Computed values

compound; symmetry; case; method; remark; lattice thermal conductivity (LTC) with 1 × 10^21 defects/cm^3 at room temperature [W/mK]
3C-SiC; F-43m; Se on C's site, charge +2, no free-carrier scattering; HSE06 (partly with r2SCAN force constants) + T-matrix and Boltzmann transport; "the same calculation in r2SCAN missed its lab check on dopants that give free carriers; the defect's scattering is probably a little low; may not be converged in the phonon mesh; rough, as it's largely extrapolated to long waves"; 83.1